Computed values

orthorhombic Nb3P4Ta [Pmm2], +2.4% biaxial strain in (010), no Poisson relaxation | MACE-MPA-0 (machine-learned potential) | elastic strain energy: 23.33 meV/atom | average in-plane normal stress (+ tensile, − compressive): 9.264 GPa